Relaxed structures from a DFT study of these cases:
- a Si vacancy with added 3 H near the interface of Si4O5N2 on Si(001)
- a Si vacancy near the interface of Si4O5N2 on Si(001)

They can include metastable forms and reference structures, such as a clean host or a free molecule. Learned potentials proposed many of the starting structures, and made any amorphous part.

A periodic cell (H9N22O54Si153, charge -1), relaxed in r2SCAN:
238
Lattice="11.5491 0 0 0 11.5491 0 -0.5436 -0.5228 28.8671" pbc="T T T"
O 10.913 7.295 0.159
O 0.396 11.348 0.284
O 3.302 11.318 0.306
Si 10.301 11.416 0.491
Si 2.196 3.557 0.648
Si 9.299 3.842 0.565
O 5.143 6.022 0.579
Si 4.569 7.534 0.641
Si 4.944 11.249 0.618
Si 5.198 3.282 0.823
Si 9.468 7.449 1.002
Si 2.27 7.589 1.006
Si 1.846 11.349 1.107
Si 9.56 1.786 1.801
O 5.556 8.072 1.821
Si 5.469 5.238 2.028
Si 1.79 5.526 2.01
Si 9.55 9.581 1.954
Si 5.482 1.452 2.125
Si 1.837 1.823 2.219
Si 9.375 5.515 2.221
Si 5.531 9.661 2.278
Si 1.816 9.424 2.37
Si 7.579 1.716 3.25
Si 11.354 1.854 3.398
Si 7.384 5.606 3.405
Si 11.402 5.558 3.417
Si 7.611 9.653 3.382
Si 3.645 5.558 3.496
Si 11.337 9.456 3.506
Si 3.693 1.72 3.622
Si 3.685 9.564 3.732
Si 7.486 3.646 4.713
Si 7.49 7.61 4.695
Si 7.575 -0.066 4.811
Si 11.38 3.699 4.841
Si 11.35 7.498 4.803
Si 11.359 11.448 4.776
Si 3.695 3.683 4.905
Si 3.693 7.51 4.867
Si 3.637 11.445 5.046
Si 9.409 3.696 6.125
Si 9.399 7.533 6.124
Si 9.47 -0.103 6.182
Si 1.743 3.679 6.228
Si 5.64 3.669 6.204
Si 1.729 7.532 6.179
Si 5.635 7.555 6.179
Si 1.662 11.434 6.25
Si 5.652 11.425 6.219
Si 9.442 1.807 7.547
Si 5.647 5.621 7.541
Si 9.405 5.613 7.503
Si 1.703 9.473 7.53
Si 5.611 9.48 7.55
Si 9.428 9.481 7.497
Si 1.722 1.781 7.611
Si 5.624 1.77 7.588
Si 1.742 5.625 7.569
Si 3.68 1.75 8.922
Si 7.538 1.762 8.935
Si 11.346 1.792 8.937
Si 3.698 5.637 8.909
Si 7.539 5.627 8.928
Si 11.33 5.617 8.889
Si 3.641 9.495 8.87
Si 7.531 9.491 8.91
Si 11.341 9.486 8.886
Si 11.33 7.565 10.226
Si 3.677 -0.17 10.287
Si 7.498 -0.15 10.318
Si 11.345 -0.145 10.281
Si -0.185 3.702 10.287
Si 3.685 3.681 10.256
Si 7.513 3.688 10.267
Si 3.675 7.595 10.254
Si 7.511 7.568 10.263
Si 1.736 -0.149 11.63
Si 9.427 3.645 11.615
Si 1.766 3.67 11.631
Si 5.594 3.701 11.635
Si 1.701 7.536 11.574
Si 9.44 7.605 11.618
Si 5.598 7.731 11.621
Si 9.438 -0.172 11.672
Si 5.571 11.321 11.695
Si 9.463 5.615 12.845
Si 5.531 5.74 12.829
Si 1.683 9.45 12.936
Si 5.56 1.747 12.989
Si 9.432 1.747 13.04
Si 1.739 1.757 13.044
Si 1.741 5.61 12.953
Si 9.421 9.484 13.089
Si 5.443 9.511 13.195
H 2.994 9.387 13.655
Si 7.497 5.777 14.053
Si -0.224 5.43 14.248
Si 3.685 5.762 14.301
Si -0.194 1.692 14.425
Si 7.47 1.715 14.371
Si 3.674 1.903 14.415
Si -0.164 9.394 14.378
Si 7.487 9.622 14.451
H 4.003 10.46 15.004
Si 7.328 3.843 15.283
Si -0.121 7.348 15.536
Si 7.508 7.568 15.587
Si 3.593 3.881 15.722
H 3.606 8.791 15.665
Si -0.179 -0.263 15.79
Si -0.277 3.588 15.826
Si 3.764 0.093 15.882
Si 7.621 -0.036 16.035
Si 3.707 7.368 16.053
Si 9.062 3.852 16.752
Si 5.632 4.429 16.798
Si 9.471 7.082 16.764
Si 1.734 0.177 17.029
Si 1.633 6.808 17.001
Si 5.798 6.764 16.977
H 1.628 1.671 17.073
Si 1.667 4.342 17.075
Si 5.602 -0.002 17.329
N 9.29 5.423 17.414
Si 9.682 -0.049 17.459
O 8.317 2.77 17.818
O 5.359 10.127 18.2
O 1.313 7.817 18.276
O 6.036 3.945 18.358
N 9.764 7.63 18.411
O 10.255 1.106 18.524
N 5.688 1.342 18.49
O 6.303 6.944 18.535
O 9.477 10.236 18.467
Si 6.916 2.611 18.643
O 1.984 3.671 18.555
Si 9.708 6.005 18.942
Si 1.848 -0.059 19.366
Si 9.39 8.933 19.417
O 11.142 5.449 19.466
O 3.408 8.668 19.545
Si 4.428 9.939 19.538
N 3.564 -0.103 19.632
Si 1.801 8.368 19.704
Si 4.552 1.314 19.819
Si 7.154 7.053 19.902
Si 10.868 1.312 20.029
N 1.047 1.474 19.974
Si 1.925 3.023 20.04
N 7.806 8.662 20.022
N 8.501 5.917 20.134
N 1.192 9.987 20.075
O 7.409 2.346 20.158
N 3.487 2.519 20.592
O 1.373 7.096 20.716
O 7.554 -0.301 20.817
Si 0.455 5.697 20.825
O 10.375 9.017 20.764
O 5.411 9.694 20.803
O 10.594 -0.012 20.912
O 10.147 2.494 20.888
O 1.33 4.287 20.979
H 6.169 6.831 20.961
Si 7.014 9.741 21.066
Si -0.107 10.192 21.184
Si 7.05 1.186 21.258
N 5.371 1.154 21.382
Si 9.024 5.636 21.735
N 10.757 5.859 22.037
H 2.901 0.519 22.108
Si 3.877 1.611 22.092
O 8.634 4.149 22.238
Si 9.262 2.663 22.26
O 8.012 1.638 22.479
O 8.111 6.685 22.571
O 7.311 9.266 22.605
O 0.525 10.379 22.681
Si 7.233 7.811 23.315
O 5.645 7.417 23.367
O 10.2 2.443 23.552
O 3.936 2.058 23.663
H 1.271 4.738 23.734
Si 10.964 6.158 23.721
O 10.801 7.745 24.068
Si 1.008 10.892 24.167
H 7.078 4.383 24.331
N 0.867 5.463 24.312
O 3.228 8.087 24.332
O 2.518 -0.071 24.378
O 9.656 5.532 24.471
O 0.065 0.559 24.649
Si 4.71 7.509 24.684
Si 3.579 1.041 24.923
Si 10.491 1.675 24.938
N 7.837 7.749 24.92
N 0.879 9.483 25.126
N 7.112 4.952 25.166
Si 8.387 6.087 25.318
Si 10.905 8.756 25.338
O 4.917 0.274 25.42
O 4.601 6.025 25.371
O 9.791 9.919 25.421
Si 2.199 8.503 25.539
O 9.207 0.928 25.588
N 5.379 8.62 25.815
O 10.992 2.797 25.975
Si 1.353 5.551 25.967
Si 7.06 8.833 26.031
N 7.273 10.555 26.016
O 3.028 1.948 26.145
Si 5.735 5.143 26.164
O 1.815 7.08 26.218
Si 8.901 11.021 26.231
O 2.481 4.471 26.393
O 2.963 9.387 26.644
Si 5.934 -0.08 26.651
O 10.879 7.918 26.716
N 5.099 3.671 26.788
N 8.869 6.158 26.944
Si 3.404 3.288 27.016
N 0.007 5.261 27.007
Si 4.455 9.103 27.166
O 6.494 1.298 27.298
Si -0.394 3.621 27.348
O 6.294 6.035 27.412
Si 10.458 6.514 27.424
O 7.452 8.384 27.549
O 9.228 11.016 27.822
Si 6.081 2.753 27.925
Si 7.625 6.798 27.948
N 5.103 10.538 27.875
O 0.73 2.832 28.187
O 4.37 7.884 28.205
O 9.896 3.604 28.325
O 7.438 3.448 28.462
H 1.207 7.314 28.519
N 3.193 2.989 28.728

A periodic cell (H9N22O54Si153, net moment 1 μB), relaxed in r2SCAN:
238
Lattice="11.5491 0 0 0 11.5491 0 -0.5436 -0.5228 28.8671" pbc="T T T"
O 10.911 7.293 0.168
O 0.395 11.345 0.29
O 3.303 11.318 0.314
Si 10.3 11.416 0.491
Si 9.297 3.843 0.566
O 5.146 6.021 0.583
Si 4.569 7.532 0.645
Si 4.945 11.248 0.619
Si 2.196 3.557 0.651
Si 5.198 3.28 0.823
Si 9.464 7.447 1.005
Si 2.27 7.586 1.006
Si 1.845 11.346 1.109
Si 9.559 1.785 1.8
O 5.55 8.067 1.833
Si 5.469 5.234 2.029
Si 1.789 5.524 2.012
Si 9.549 9.58 1.954
Si 5.482 1.451 2.126
Si 1.836 1.821 2.22
Si 9.373 5.513 2.225
Si 5.53 9.659 2.28
Si 1.816 9.419 2.369
Si 7.579 1.713 3.248
Si 11.352 1.852 3.396
Si 7.383 5.603 3.406
Si 11.401 5.555 3.416
Si 7.612 9.649 3.381
Si 3.644 5.556 3.495
Si 11.336 9.452 3.504
Si 3.693 1.717 3.62
Si 3.684 9.561 3.731
Si 7.485 3.641 4.712
Si 7.492 7.606 4.693
Si 7.577 -0.068 4.807
Si 11.377 3.695 4.84
Si 11.351 7.494 4.8
Si 11.36 11.444 4.771
Si 3.692 3.679 4.901
Si 3.693 7.507 4.864
Si 3.636 11.443 5.043
Si 9.405 3.689 6.125
Si 9.401 7.525 6.119
Si 9.472 -0.108 6.177
Si 1.74 3.675 6.221
Si 5.636 3.664 6.199
Si 1.729 7.527 6.175
Si 5.635 7.55 6.173
Si 1.662 11.431 6.245
Si 5.653 11.423 6.212
Si 9.445 1.798 7.545
Si 5.642 5.616 7.536
Si 9.41 5.606 7.501
Si 1.702 9.469 7.523
Si 5.613 9.476 7.538
Si 9.439 9.475 7.488
Si 1.717 1.778 7.603
Si 5.618 1.765 7.583
Si 1.738 5.619 7.563
Si 3.672 1.753 8.913
Si 7.535 1.765 8.925
Si 11.348 1.786 8.937
Si 3.692 5.624 8.901
Si 7.538 5.607 8.916
Si 11.333 5.607 8.889
Si 3.644 9.49 8.855
Si 7.538 9.485 8.891
Si 11.346 9.479 8.885
Si 3.655 7.588 10.235
Si 7.548 7.556 10.232
Si 11.341 7.557 10.221
Si 3.651 -0.173 10.268
Si 7.526 -0.154 10.292
Si 11.351 -0.153 10.278
Si -0.18 3.693 10.288
Si 3.68 3.675 10.259
Si 7.516 3.679 10.272
Si 5.612 7.628 11.55
Si 1.734 -0.152 11.643
Si 5.571 -0.142 11.629
Si 9.432 3.641 11.614
Si 1.767 3.66 11.638
Si 5.591 3.689 11.633
Si 1.703 7.52 11.586
Si 9.454 7.593 11.616
Si 9.447 -0.161 11.672
Si 9.475 5.609 12.845
Si 5.535 5.704 12.852
Si 1.628 9.439 12.939
Si 5.563 1.757 13.016
Si 9.439 1.753 13.048
Si 1.746 5.595 12.964
Si 5.747 9.506 12.992
Si 1.737 1.749 13.056
Si 9.427 9.485 13.069
H 2.799 9.357 13.839
H 4.545 9.352 13.836
Si 7.513 5.771 14.051
Si -0.22 5.431 14.256
Si 3.686 5.728 14.317
Si -0.192 1.7 14.439
Si 7.481 1.722 14.382
Si 3.669 1.836 14.432
Si -0.197 9.403 14.394
Si 7.563 9.624 14.519
Si 7.335 3.851 15.297
H 3.842 10.266 15.295
Si -0.127 7.354 15.538
Si 7.522 7.546 15.597
Si 3.599 3.839 15.737
Si -0.183 -0.25 15.805
Si -0.273 3.599 15.841
Si 3.739 0.044 15.946
Si 3.725 7.39 16.017
Si 7.62 -0.007 16.066
Si 9.067 3.856 16.77
Si 5.627 4.43 16.807
Si 9.482 7.083 16.784
Si 5.799 6.78 16.984
Si 1.653 6.861 16.983
Si 1.711 0.205 17.068
H 1.603 1.698 17.081
Si 1.683 4.357 17.085
Si 5.597 0.002 17.366
N 9.292 5.428 17.426
Si 9.688 -0.04 17.482
O 8.314 2.772 17.825
O 5.375 10.133 18.233
O 1.331 7.84 18.271
O 6.04 3.959 18.362
N 9.763 7.637 18.423
O 10.26 1.116 18.536
N 5.683 1.359 18.499
O 6.31 6.955 18.533
O 9.471 10.239 18.472
O 1.986 3.69 18.565
Si 6.915 2.621 18.659
Si 9.706 6.01 18.96
Si 1.846 -0.046 19.398
Si 9.385 8.94 19.432
O 11.143 5.456 19.472
N 3.564 -0.093 19.642
O 3.411 8.677 19.561
Si 4.429 9.947 19.567
Si 1.804 8.38 19.714
Si 4.549 1.327 19.837
Si 7.15 7.061 19.915
Si 10.868 1.324 20.049
N 1.046 1.491 19.992
N 7.8 8.67 20.032
Si 1.926 3.039 20.055
N 8.495 5.922 20.142
N 1.19 9.996 20.087
O 7.407 2.356 20.17
N 3.488 2.533 20.602
O 1.367 7.107 20.713
O 7.551 -0.291 20.823
Si 0.451 5.708 20.835
O 10.373 9.024 20.772
O 5.409 9.702 20.831
O 10.593 -0.006 20.919
O 10.14 2.505 20.898
O 1.33 4.302 20.988
H 6.152 6.834 20.96
Si 7.014 9.751 21.085
Si -0.11 10.198 21.2
Si 7.049 1.194 21.273
N 5.369 1.164 21.393
Si 9.02 5.644 21.748
N 10.753 5.869 22.043
H 2.897 0.535 22.116
Si 3.877 1.624 22.108
O 8.628 4.156 22.246
Si 9.259 2.673 22.275
O 8.012 1.645 22.492
O 8.105 6.698 22.571
O 7.32 9.277 22.619
O 0.524 10.384 22.691
Si 7.233 7.82 23.328
O 5.645 7.429 23.371
O 10.203 2.451 23.56
O 3.938 2.065 23.677
H 1.254 4.726 23.748
Si 10.963 6.165 23.73
O 10.802 7.75 24.077
Si 1.007 10.897 24.18
H 7.079 4.381 24.338
N 0.866 5.467 24.317
O 3.227 8.093 24.338
O 2.518 -0.067 24.382
O 9.651 5.537 24.471
O 0.064 0.564 24.656
Si 4.708 7.514 24.689
Si 3.578 1.043 24.934
Si 10.491 1.679 24.946
N 7.838 7.751 24.93
N 0.879 9.488 25.136
N 7.11 4.954 25.17
Si 8.385 6.087 25.325
Si 10.905 8.76 25.348
O 4.916 0.276 25.427
O 4.6 6.029 25.373
O 9.79 9.924 25.426
Si 2.199 8.506 25.547
O 9.205 0.932 25.592
N 5.379 8.622 25.822
O 10.992 2.801 25.982
Si 1.352 5.554 25.972
Si 7.06 8.835 26.041
N 7.273 10.557 26.022
O 3.024 1.947 26.156
Si 5.732 5.146 26.166
O 1.813 7.082 26.223
Si 8.9 11.025 26.234
O 2.479 4.473 26.399
Si 5.935 -0.078 26.657
O 10.876 7.922 26.727
O 2.962 9.388 26.654
N 5.097 3.673 26.792
Si 3.402 3.29 27.02
N 0.007 5.264 27.015
N 8.868 6.158 26.95
Si 4.455 9.105 27.172
O 6.496 1.3 27.304
Si -0.394 3.625 27.353
O 6.291 6.036 27.416
Si 10.457 6.517 27.43
O 7.451 8.385 27.559
O 9.227 11.02 27.827
Si 6.081 2.755 27.925
N 5.104 10.54 27.881
Si 7.622 6.797 27.951
O 0.726 2.832 28.195
O 4.374 7.889 28.217
O 9.895 3.607 28.332
O 7.434 3.452 28.47
H 1.206 7.311 28.52
N 3.192 2.99 28.733

A periodic cell (H9N22O54Si153, net moment 1 μB), relaxed in r2SCAN:
238
Lattice="11.5491 0 0 0 11.5491 0 -0.5436 -0.5228 28.8671" pbc="T T T"
O 10.898 7.285 0.161
O 0.389 11.335 0.29
O 3.298 11.308 0.317
Si 10.295 11.41 0.49
Si 9.288 3.839 0.567
O 5.148 6.011 0.583
Si 4.566 7.521 0.643
Si 4.94 11.241 0.621
Si 2.186 3.551 0.655
Si 5.187 3.276 0.82
Si 9.454 7.437 1
Si 2.267 7.567 1.011
Si 1.839 11.335 1.111
Si 9.555 1.778 1.801
O 5.551 8.058 1.826
Si 5.466 5.225 2.031
Si 1.782 5.509 2.029
Si 9.544 9.569 1.952
Si 5.478 1.445 2.122
Si 1.832 1.81 2.222
Si 9.368 5.505 2.229
Si 5.528 9.648 2.277
Si 1.811 9.405 2.368
Si 7.575 1.7 3.247
Si 11.348 1.836 3.401
Si 11.39 5.535 3.435
Si 7.379 5.588 3.414
Si 7.608 9.635 3.38
Si 3.645 5.541 3.503
Si 11.331 9.432 3.502
Si 3.692 1.703 3.62
Si 3.683 9.544 3.729
Si 7.482 3.623 4.717
Si 7.488 7.593 4.697
Si 7.573 -0.084 4.805
Si 11.346 7.48 4.811
Si 11.359 11.424 4.771
Si 3.697 3.661 4.907
Si 11.369 3.667 4.862
Si 3.693 7.494 4.868
Si 3.64 11.425 5.04
Si 9.39 3.653 6.149
Si 9.393 7.511 6.13
Si 1.748 3.649 6.23
Si 5.641 3.638 6.211
Si 1.731 7.51 6.18
Si 5.635 7.534 6.18
Si 1.665 11.408 6.239
Si 5.654 11.399 6.214
Si 9.469 11.417 6.173
Si 5.651 5.596 7.538
Si 9.406 5.587 7.505
Si 1.706 9.453 7.527
Si 5.613 9.458 7.55
Si 9.425 9.465 7.5
Si 1.731 1.743 7.607
Si 5.624 1.732 7.595
Si 9.422 1.747 7.57
Si 1.748 5.599 7.564
Si 3.688 1.704 8.929
Si 11.352 1.77 8.92
Si 3.706 5.6 8.903
Si 7.54 5.579 8.928
Si 11.338 5.596 8.88
Si 3.646 9.469 8.869
Si 7.527 9.463 8.919
Si 11.343 9.479 8.878
Si 7.512 1.675 8.977
Si 3.7 3.64 10.245
Si 7.555 7.535 10.249
Si 3.678 7.565 10.239
Si 11.345 7.555 10.2
Si 11.336 -0.15 10.271
Si 7.544 3.627 10.255
Si -0.163 3.677 10.266
Si 3.662 11.334 10.313
Si 7.445 11.305 10.413
Si 1.719 -0.135 11.633
Si 5.626 3.581 11.595
Si 9.461 3.617 11.598
Si 1.783 3.658 11.612
Si 1.707 7.527 11.553
Si 5.625 7.58 11.579
Si 9.477 7.585 11.613
Si 9.445 -0.169 11.677
Si 5.468 11.215 11.845
Si 5.591 5.598 12.773
Si 9.532 5.587 12.817
Si 1.782 5.606 12.917
Si 1.677 9.451 12.904
Si 5.552 1.701 13.048
Si 9.444 1.748 13.053
Si 1.751 1.773 13.05
Si 9.488 9.486 13.06
Si 5.627 9.235 13.309
H 2.932 9.382 13.705
Si 7.561 5.745 13.99
Si -0.165 5.424 14.24
Si 3.758 5.825 14.211
Si -0.176 1.704 14.428
Si 7.485 1.729 14.395
Si 3.665 1.979 14.449
Si -0.126 9.414 14.393
Si 7.641 9.621 14.52
H 3.867 10.466 15.129
Si 4.423 7.915 15.192
Si 7.342 3.873 15.293
Si -0.02 7.354 15.51
Si 7.733 7.529 15.514
Si 3.597 4.012 15.735
Si -0.159 -0.238 15.799
Si -0.254 3.597 15.833
Si 3.748 0.166 15.926
Si 7.643 -0.001 16.073
H 3.014 7.18 16.685
Si 9.084 3.868 16.759
Si 5.643 4.54 16.79
Si 5.956 6.888 16.82
Si 9.611 7.072 16.762
Si 1.721 0.23 17.071
H 1.576 1.718 17.102
Si 1.664 4.377 17.111
Si 1.603 6.828 17.073
Si 5.603 0.049 17.35
N 9.358 5.43 17.411
Si 9.708 -0.02 17.475
O 8.31 2.808 17.823
O 5.362 10.176 18.203
O 6.049 4.035 18.339
O 1.27 7.87 18.302
O 6.341 7.089 18.415
N 9.788 7.65 18.405
O 10.267 1.142 18.532
N 5.673 1.412 18.485
O 9.518 10.255 18.462
Si 6.903 2.68 18.648
O 2.002 3.685 18.569
Si 9.718 6.025 18.95
Si 1.849 -0.024 19.402
Si 9.411 8.955 19.414
O 11.152 5.478 19.477
O 3.402 8.704 19.533
Si 4.427 9.971 19.541
N 3.568 -0.067 19.635
Si 1.798 8.407 19.729
Si 4.548 1.355 19.832
Si 7.149 7.111 19.83
Si 10.868 1.342 20.049
N 1.046 1.507 20.001
N 7.821 8.703 20.007
Si 1.926 3.054 20.066
N 8.482 5.95 20.105
N 1.198 10.024 20.102
O 7.387 2.403 20.161
N 3.487 2.55 20.613
O 1.379 7.126 20.73
O 7.552 -0.26 20.797
Si 0.452 5.732 20.843
H 6.124 6.864 20.846
O 10.387 9.036 20.763
O 5.419 9.716 20.793
O 10.587 0.011 20.916
O 10.141 2.524 20.894
O 1.329 4.321 20.992
Si 7.023 9.777 21.058
Si -0.112 10.218 21.201
Si 7.048 1.224 21.254
N 5.37 1.179 21.385
Si 9 5.671 21.719
N 10.736 5.894 22.032
H 2.906 0.535 22.113
Si 3.88 1.63 22.109
O 8.62 4.181 22.219
Si 9.254 2.699 22.267
O 8.009 1.669 22.475
O 8.075 6.717 22.538
O 7.312 9.297 22.595
O 0.511 10.394 22.697
Si 7.217 7.841 23.308
O 5.628 7.454 23.355
O 10.184 2.476 23.561
O 3.937 2.068 23.678
H 1.207 4.701 23.75
Si 10.946 6.174 23.722
O 10.796 7.757 24.081
Si 0.994 10.909 24.183
H 7.059 4.396 24.321
N 0.846 5.465 24.306
O 3.215 8.105 24.333
O 2.504 -0.056 24.381
O 9.627 5.548 24.45
O 0.048 0.578 24.647
Si 4.696 7.524 24.678
Si 3.569 1.048 24.934
Si 10.474 1.691 24.943
N 7.823 7.763 24.911
N 0.867 9.5 25.14
N 7.095 4.961 25.159
Si 8.367 6.098 25.31
O 4.902 0.275 25.429
O 4.588 6.036 25.358
Si 10.896 8.769 25.351
O 9.779 9.931 25.424
Si 2.186 8.513 25.543
O 9.191 0.94 25.589
N 5.368 8.624 25.818
O 10.982 2.805 25.983
Si 1.337 5.556 25.962
Si 7.049 8.84 26.032
N 7.262 10.562 26.02
O 3.013 1.953 26.154
Si 5.718 5.152 26.156
O 1.794 7.086 26.207
Si 8.889 11.032 26.233
O 2.465 4.478 26.394
Si 5.923 -0.077 26.657
O 10.865 7.93 26.729
O 2.952 9.384 26.657
N 5.085 3.679 26.789
N 8.856 6.164 26.935
Si 3.39 3.296 27.019
N -0.006 5.268 27.008
Si 4.446 9.101 27.172
O 6.482 1.303 27.301
Si -0.406 3.63 27.354
O 6.279 6.041 27.406
Si 10.444 6.519 27.422
O 7.444 8.386 27.549
O 9.22 11.024 27.825
Si 6.069 2.759 27.922
Si 7.612 6.798 27.942
N 5.096 10.535 27.881
O 0.713 2.838 28.199
O 4.362 7.882 28.214
O 9.882 3.611 28.33
O 7.423 3.451 28.472
H 1.2 7.282 28.523
N 3.18 2.992 28.732

A periodic cell (H9N22O54Si153, net moment 1 μB), relaxed in r2SCAN:
238
Lattice="11.5491 0 0 0 11.5491 0 -0.5436 -0.5228 28.8671" pbc="T T T"
O 10.911 7.296 0.164
O 3.299 11.324 0.308
O 0.392 11.35 0.286
Si 10.297 11.419 0.486
Si 2.194 3.558 0.647
Si 9.295 3.845 0.563
O 5.14 6.023 0.58
Si 4.565 7.535 0.641
Si 4.941 11.25 0.614
Si 5.196 3.282 0.821
Si 9.464 7.45 1
Si 2.265 7.591 1.001
Si 1.842 11.351 1.106
Si 9.554 1.788 1.798
O 5.543 8.07 1.831
Si 9.544 9.584 1.949
Si 5.463 5.238 2.026
Si 1.784 5.529 2.006
Si 5.477 1.452 2.124
Si 1.831 1.825 2.219
Si 9.369 5.517 2.22
Si 5.524 9.662 2.275
Si 1.81 9.425 2.366
Si 7.573 1.718 3.245
Si 11.345 1.858 3.395
Si 7.378 5.609 3.402
Si 11.396 5.562 3.412
Si 7.606 9.655 3.375
Si 3.638 5.561 3.491
Si 11.33 9.459 3.5
Si 3.688 1.722 3.619
Si 3.678 9.568 3.728
Si 7.478 3.649 4.708
Si 7.484 7.613 4.688
Si 7.568 -0.063 4.804
Si 11.368 3.704 4.838
Si 11.343 7.502 4.796
Si 11.351 11.451 4.77
Si 3.685 3.686 4.898
Si 3.685 7.514 4.86
Si 3.628 11.448 5.042
Si 9.396 3.702 6.123
Si 9.391 7.537 6.116
Si 1.652 -0.111 6.243
Si 9.461 -0.1 6.177
Si 1.732 3.683 6.219
Si 5.631 3.673 6.195
Si 1.721 7.535 6.171
Si 5.627 7.557 6.169
Si 5.645 11.429 6.21
Si 9.436 1.809 7.541
Si 5.636 5.625 7.532
Si 9.396 5.622 7.501
Si 1.689 9.476 7.521
Si 5.602 9.483 7.537
Si 9.422 9.484 7.49
Si 1.707 1.787 7.6
Si 5.613 1.773 7.578
Si 1.729 5.628 7.559
Si 3.667 1.764 8.905
Si 7.527 1.777 8.923
Si 11.337 1.796 8.933
Si 3.685 5.632 8.895
Si 7.525 5.629 8.922
Si 11.322 5.618 8.884
Si 3.632 9.499 8.852
Si 7.519 9.495 8.899
Si 11.332 9.488 8.882
Si 3.638 7.595 10.229
Si 11.319 7.566 10.218
Si 3.641 -0.16 10.259
Si 7.511 -0.142 10.296
Si 11.334 -0.144 10.274
Si -0.191 3.705 10.283
Si 3.673 3.685 10.252
Si 7.511 3.694 10.266
Si 7.514 7.577 10.255
Si 1.723 -0.138 11.628
Si 5.55 -0.125 11.635
Si 9.424 3.647 11.612
Si 1.759 3.671 11.629
Si 5.588 3.71 11.623
Si 1.686 7.526 11.572
Si 9.434 7.597 11.62
Si 5.564 7.661 11.585
Si 9.433 -0.162 11.675
Si 9.465 5.611 12.848
Si 5.525 5.718 12.856
Si 1.676 9.45 12.914
Si 1.734 1.762 13.046
Si 5.559 1.784 13.008
Si 9.435 1.754 13.044
Si 1.736 5.605 12.958
Si 5.708 9.546 13.005
Si 9.43 9.482 13.076
H 2.947 9.387 13.686
Si 7.502 5.771 14.057
Si -0.225 5.427 14.254
Si 3.675 5.745 14.314
Si -0.192 1.695 14.431
Si 7.479 1.721 14.374
Si 3.666 1.906 14.42
Si -0.158 9.396 14.388
Si 7.536 9.619 14.525
H 4.015 10.458 15.007
Si 7.328 3.845 15.296
Si -0.121 7.346 15.539
Si 7.506 7.542 15.61
H 3.656 8.765 15.629
Si 3.591 3.872 15.74
Si -0.167 -0.258 15.794
Si -0.276 3.588 15.835
Si 3.789 0.091 15.876
Si 7.631 -0.011 16.059
Si 3.713 7.352 16.064
Si 9.066 3.851 16.763
Si 5.632 4.419 16.814
Si 9.479 7.079 16.78
Si 1.754 0.154 17.03
Si 1.63 6.812 17.007
Si 5.795 6.751 17.002
H 1.675 1.652 17.06
Si 1.666 4.341 17.088
Si 5.61 -0.003 17.346
N 9.295 5.421 17.421
Si 9.701 -0.053 17.471
O 8.317 2.762 17.816
O 5.363 10.121 18.197
O 1.317 7.823 18.275
O 6.042 3.94 18.368
N 9.772 7.627 18.419
O 10.265 1.106 18.525
N 5.69 1.342 18.493
O 9.479 10.228 18.463
O 1.987 3.665 18.558
O 6.302 6.94 18.551
Si 6.922 2.605 18.654
Si 9.713 6.001 18.956
Si 1.856 -0.065 19.376
Si 9.394 8.93 19.427
O 11.149 5.445 19.468
O 3.412 8.664 19.539
Si 4.433 9.933 19.542
N 3.573 -0.107 19.629
Si 1.806 8.365 19.711
Si 4.556 1.312 19.83
Si 7.158 7.049 19.919
Si 10.875 1.31 20.037
N 1.054 1.468 19.971
Si 1.931 3.018 20.048
N 7.81 8.658 20.026
N 8.504 5.911 20.14
N 1.198 9.984 20.079
O 7.419 2.338 20.163
N 3.493 2.515 20.597
O 1.378 7.09 20.713
O 7.558 -0.304 20.817
Si 0.458 5.692 20.832
O 10.383 9.014 20.767
O 5.417 9.69 20.802
O 10.597 -0.018 20.908
O 10.154 2.493 20.89
O 1.333 4.282 20.981
H 6.168 6.829 20.973
Si 7.019 9.738 21.074
Si -0.101 10.19 21.193
Si 7.058 1.18 21.267
N 5.378 1.152 21.386
Si 9.028 5.633 21.746
N 10.76 5.857 22.041
H 2.91 0.515 22.11
Si 3.884 1.609 22.102
O 8.636 4.144 22.239
Si 9.27 2.661 22.266
O 8.023 1.632 22.484
O 8.112 6.687 22.57
O 7.315 9.264 22.609
O 0.53 10.382 22.684
Si 7.234 7.809 23.322
O 5.646 7.418 23.368
O 10.212 2.443 23.552
O 3.939 2.058 23.668
H 1.257 4.718 23.75
Si 10.967 6.158 23.728
O 10.803 7.744 24.072
Si 1.01 10.893 24.175
H 7.08 4.375 24.338
N 0.868 5.461 24.316
O 3.228 8.088 24.334
O 2.521 -0.071 24.379
O 9.653 5.531 24.468
O 0.068 0.559 24.655
Si 4.709 7.509 24.686
Si 3.58 1.04 24.929
Si 10.494 1.675 24.942
N 7.839 7.747 24.924
N 0.88 9.483 25.129
N 7.111 4.95 25.168
Si 8.387 6.083 25.321
Si 10.906 8.756 25.342
O 4.919 0.275 25.422
O 4.6 6.024 25.371
O 9.791 9.92 25.421
Si 2.2 8.502 25.542
O 9.206 0.928 25.584
N 5.38 8.619 25.817
O 10.99 2.799 25.978
Si 1.353 5.552 25.971
Si 7.061 8.832 26.033
N 7.273 10.554 26.016
O 3.026 1.946 26.149
Si 5.733 5.143 26.164
O 1.815 7.08 26.221
Si 8.9 11.022 26.228
O 2.479 4.471 26.397
O 2.963 9.386 26.648
Si 5.936 -0.08 26.653
O 10.877 7.919 26.72
N 5.097 3.67 26.79
N 8.869 6.155 26.947
Si 3.403 3.287 27.017
N 0.007 5.262 27.013
Si 4.456 9.103 27.166
O 6.496 1.298 27.302
Si -0.396 3.623 27.35
O 6.291 6.035 27.413
Si 10.458 6.515 27.427
O 7.452 8.384 27.552
O 9.226 11.021 27.821
Si 6.081 2.753 27.923
Si 7.622 6.797 27.947
N 5.102 10.539 27.877
O 0.725 2.83 28.19
O 4.374 7.889 28.212
O 9.895 3.606 28.33
O 7.434 3.452 28.465
H 1.201 7.32 28.515
N 3.19 2.989 28.73
